Calculated properties

When NH2NH adsorbed on Ru(0001) precovered with 1.9 chd per nm² (1.59 nm² cell, chd: 1,3-cyclohexadiene) is calculated with r2SCAN+rVV10//rev-vdW-DF2 (remark: the same calculation in rev-vdW-DF2 missed its lab check on clean surfaces), the formation energy (against NH3(g) and H2(g)) is 0.46 eV. When cyclo[C(CHCH2)CCHCHCH] adsorbed on Si-terminated IrSi(011) (axes b < a < c) is calculated with rev-vdW-DF2 (remark: this method missed its lab check), the formation energy (against CH4(g) and H2(g)) is 7.07 eV. When the cyclo-CH(SiH2)CHCHCHCH adsorption structure on CoSi(100) with Co/Si surface termination is calculated with r2SCAN+rVV10//rev-vdW-DF2 (remark: the same calculation in rev-vdW-DF2 missed its lab check; the slab's lower magnetic state isn't used), the formation energy (against SiH4(g), CH4(g) and H2(g)) is 3.81 eV. We ran r2SCAN meta-GGA on an extra carbon atom in an interstitial position near the SiO2/SiC(11-20) boundary (4H polytype) (0.9 Å into the 4H-SiC from interface 1, bonded to 1 C + 2 Si at charge +2, bonded to 1 C + 3 Si at charge -2, Fermi level at the VBM of 4H-SiC, against graphite) (remark: one site in one model; the defect moves or rebonds away from this site; not checked against measurements) and found that its formation energy (charge +2) is 2.82 eV and its formation energy (charge +1) is 2.55 eV. We ran rev-vdW-DF2 on SiHBr2(ads) on NbSi2(10-12) with Si termination (remark: this method missed its lab check; some starts fell apart, so it may be short-lived) and found that its formation energy (against HBr(g), SiH4(g) and H2(g)) is -2.53 eV. We ran HSE06 hybrid DFT on N on O's site in amorphous In-Ga-Zn oxide (In:Ga:Zn = 4:1:1) (at an O site originally bonded to Ga at 1.98 Å, In at 2.11 Å, In at 2.23 Å, In at 2.43 Å, Fermi level at the conduction band minimum, against ½N2 and ½O2) (remark: a learned potential made the glass; not checked against measurements, and a related check on crystals missed; a single hole may be bound too weakly; one site in one model) and found that its formation energy (charge 0) is 5.11 eV. When near-interfacial V_O in an amorphous HfO2/InGa3Zn2O8 bilayer, both layers amorphous (site with 2 Ga and 1 Zn neighbors in amorphous InGa3Zn2O8, 5.0 Å away from interface 1, electron chemical potential at the a-InGa3Zn2O8 VBM, with respect to O2 molecules) is calculated with HISS (remark: one site in one model; not checked against measurements), the formation energy (charge +1) is 0.84 eV and the formation energy (charge 0) is 4.12 eV. We ran RPBE on r2SCAN geometries on Mo-site vacancy in a-Mo2C (site average) (remark: not checked against measurements; a learned potential made the glass; sites were chosen for an easy hop of the host's atom) and found that its formation energy (against bulk Mo) is 1.84 eV. We ran rev-vdW-DF2 on Ta(N(CH3)2)4(NH2) adsorbed on N-terminated ε-TaN(10-11) (remark: this method missed its lab check; some starts fell apart, so it may be short-lived) and found that its formation energy (against Ta(s), CH4(g), NH3(g) and H2(g)) is 2.66 eV. When interstitial O in amorphous InGaZnO4 of low density (5.24 g/cm³) (at a site where it rests at charge 0 as a peroxide ion, with O bonded to Ga at 1.86 Å, In at 2.18 Å, and O bonded to Zn at 2.02 Å, In at 2.18 Å, Fermi level at the conduction band minimum, against ½O2) is calculated with r2SCAN meta-GGA (remark: a learned potential made the glass; not checked against measurements, and a related check on crystals missed; one site in one model), the formation energy (charge 0) is 0.68 eV and the formation energy (charge -2) is -0.78 eV. We ran rev-vdW-DF2 on CH2NH2 adsorbed on Si/Ti-terminated C54-TiSi2(131) (axes a < b < c) (remark: this method missed its lab check) and found that its formation energy (against CH4(g), NH3(g) and H2(g)) is 0.03 eV. When Al(Me-amd) adsorbed on Co(0001) (Me-amd: N,N'-dimethylacetamidinate) is calculated with r2SCAN+rVV10//rev-vdW-DF2 (remark: the same calculation in rev-vdW-DF2 missed its lab check), the formation energy (against Al(s), CH4(g), NH3(g) and H2(g)) is 2.53 eV. We ran RPBE//rev-vdW-DF2 on adsorbed CHCHCHC on Rh(111) with preadsorbed I at 3.0 atoms/nm² (lateral cell area: 1.01 nm²) (remark: the same calculation in rev-vdW-DF2 missed its lab check on clean surfaces) and found that its formation energy (against CH4(g) and H2(g)) is 5.51 eV and its change in adsorption energy from the clean surface (positive if weaker) is 0.25 eV. We ran RPBE//rev-vdW-DF2 on c-CCHCHCHCH/Mo(111) (remark: the same calculation in rev-vdW-DF2 missed its lab check) and found that its formation energy (against CH4(g) and H2(g)) is 5.73 eV. We ran r2SCAN meta-GGA on a molecule of N2 occupying an interstice in an amorphous oxide of In and Ga in the atomic ratio 2:1 (EF = EC, N2 gas reference, site bordering a void, molecular N2 for q = 0, one N without metal bonds, the other with N–In bond length 2.35 Å) (remark: a learned potential made the glass; not checked against measurements; without dispersion; one site in one model) and found that its formation energy (charge 0) is 1.17 eV. We ran HISS on an O vacancy near the amorphous-Al2O3/bixbyite-In2O3(001) interface (0.0 Å into the bixbyite In2O3 from interface 1, at a site bonded to 1 Al + 2 In, Fermi level at the VBM of bixbyite In2O3, against O2 molecules) (remark: one site in one model; not checked against measurements) and found that its formation energy (charge +1) is 2.09 eV. We ran r2SCAN meta-GGA on O at an interstitial site in amorphous In-Ga-Zn oxide (In:Ga:Zn = 1:1:4 at. ratio) (at a site where it rests at charge 0 as a peroxide ion, with O bonded to Zn at 2.09 Å, Zn at 2.48 Å, In at 2.58 Å, and O bonded to Zn at 2.07 Å, In at 2.20 Å, In at 2.23 Å, Fermi level at the conduction band minimum, against ½O2) (remark: a learned potential made the glass; not checked against measurements, and a related check on crystals missed; a single hole may be bound too weakly; one site in one model) and found that its formation energy (charge -1) is 0.09 eV. We ran r2SCAN+rVV10//rev-vdW-DF2 on SiHF2(ads) on TaSi2(10-12) with Si termination (remark: the same calculation in rev-vdW-DF2 missed its lab check) and found that its formation energy (against HF(g), SiH4(g) and H2(g)) is -3.33 eV. When near-interfacial V_O in an amorphous Al2O3/In3GaZn2O8 bilayer, both layers amorphous (a-Al2O3 side, 1.2 Å from interface 1, site with 3 Al nearest neighbors, Fermi level at the valence band maximum of a-In3GaZn2O8, O2 molecule reference) is calculated with HISS (remark: one site in one model; not converged with the cell's size; a lower structure may be missing; not checked against measurements), the formation energy (charge +2) is -2.52 eV. When a-InGaZnO (In:Ga:Zn = 2:1:3) with one O atom replaced by F (in place of an O atom that was bonded to Zn at 1.85 and 2.10 Å and In at 2.15 Å, Fermi level at the bottom of the conduction band, with 1/2 F2 and 1/2 O2 as references) is calculated with HISS (remark: a learned potential made the glass; not checked against measurements; one site in one model; includes a lasting rearrangement of the glass), the formation energy (charge -1) is 0.17 eV. We ran r2SCAN meta-GGA on a-InGaZnO (In:Ga:Zn = 4:2:3) with one O atom replaced by F (fourfold oxygen site, bonds before substitution 1.92, 1.99 and 2.00 Å to Zn and 2.17 Å to In, εF at the CBM, ½F2 and ½O2 as references) (remark: a learned potential made the glass; not checked against measurements; one site in one model; in a larger cell the conduction band may take its electrons; includes a lasting rearrangement of the glass) and found that its formation energy (charge -1) is 0.35 eV. We ran r2SCAN+rVV10 on an O vacancy near the a-HfO2/monolayer-WSe2 interface (in a-HfO2, 1.5 Å from interface 2, site bonded to 3 Hf, EF at the monolayer WSe2 VBM, referenced to molecular O2) (remark: one site in one model; not checked against measurements) and found that its formation energy (charge +1) is 5.16 eV and its formation energy (charge 0) is 6.78 eV. We ran HSE06 hybrid DFT on V_OH defect (one H inside an O vacancy) in a-In-Ga-Zn-O with In:Ga:Zn = 2:1:1 (averaged over 5 sites coordinated by 3 In and 1 Zn, EF at the CBM, referenced to ½O2 and ½H2) (remark: a learned potential made the glass; not checked against measurements; some of its traps are shallow in r2SCAN, and may ionise in a larger cell) and found that its formation energy (charge -1) is 4.75 eV. We ran r2SCAN+rVV10//rev-vdW-DF2 on SiH2(ads) on Si-terminated MoSi2(112), tetragonal phase (remark: the same calculation in rev-vdW-DF2 missed its lab check) and found that its formation energy (against SiH4(g) and H2(g)) is -0.69 eV.